Simulation summary

[MACE-MPA-0 (machine-learned potential)] Ni-Au-Sn compound NiAuSn2 (P-3m1, #164), (10-10) slab, 10.9 Å thick layer: surface energy σ = 0.70 J/m^2
[vdW-DF] CsCl-type cobalt monosilicide(110) surface, 11.7 Å thick layer (remark: doubtful: it includes the strain energy of another functional's geometry): surface energy σ = 0.53 J/m^2
[GGA-PBE] nickel(110) surface, 4.9 Å thick layer (remark: doubtful: it includes the strain energy of another functional's geometry): surface energy σ = 2.70 J/m^2 [expt.: Ni (Fm-3m): mean surface energy 2.28 J/m² (crystal-vapor)]
[GGA-PBEsol] iron palladium(11-20) surface (R-3m, #166), 8.0 Å thick layer: surface energy σ = 2.03 J/m^2
[PET-MAD-S 1.6 (machine-learned potential)] titanium tungsten silicide Ti2WSi6 (C2/m, #12), (001) slab, 9.1 Å thick layer: surface energy σ = 1.88 J/m^2
[GGA-PBE] hafnium tin oxide HfSnO4 (Cmmm, #65), (100) slab, 13.7 Å thick layer: surface energy σ = 0.88 J/m^2
[GGA-PBE] Mg-Ag-La compound MgAg2La (Fm-3m, #225), (110) slab, 10.1 Å thick layer (remark: doubtful: it includes the strain energy of another functional's geometry): surface energy σ = 0.71 J/m^2
[GGA-PBEsol] wurtzite aluminium arsenide(11-20) surface, 8.0 Å thick layer: surface energy σ = 0.72 J/m^2
[r²SCAN] palladium ditelluride(111) surface (Pa-3, #205), 11.4 Å thick layer: surface energy σ = 0.51 J/m^2
[PET-OMat-S (machine-learned potential)] orthorhombic MgSiN2 (Pna21), (100) surface, 10.6 Å film: surface energy σ = 1.86 J/m^2
[GGA-PBEsol] MgCd2SeTe2(11-20) surface (P3m1, #156), 6.7 Å thick layer: surface energy σ = 0.33 J/m^2
[PET-OMat-S (machine-learned potential)] Hg2SSe(010) surface (Cm, #8), 8.5 Å thick layer: surface energy σ = 0.10 J/m^2
[GGA-PBEsol] Al4GeO8(001) surface (C2/m, #12), 15.1 Å thick layer: surface energy σ = 1.64 J/m^2
[GGA-PBEsol] strontium copper germanide SrCu2Ge2 (I4/mmm, #139), (100) slab, 6.3 Å thick layer: surface energy σ = 1.15 J/m^2
[r²SCAN] Ru-Cu-Al compound Ru4Cu3Al3 (C2/m, #12), (100) slab, 21.8 Å thick layer: surface energy σ = 1.47 J/m^2
[GGA-PBE] palladium nickel silicide PdNiSi (P-62m, #189), (10-10) slab, 16.0 Å thick layer: surface energy σ = 1.70 J/m^2